DFT results

Task: estimate the r2SCAN+rVV10 result for the (0001) surface of GaN with an F : top-Ga ratio of 3 : 4, loaded with 7.6 HF/nm² (surface unit cell of 1.05 nm²) (remark: a rebuilt layer, which a real surface needn't reach; from a provisional projection; the polar slab has an unscreened field).
Answer: mean ICOHP of the intact back bonds to Ga before the modification (lifted surface N bonded to 3 H of the added atoms) -5.46 eV and mean ICOHP of the intact back bonds to Ga after the modification (lifted surface N bonded to 3 H of the added atoms) -5.46 eV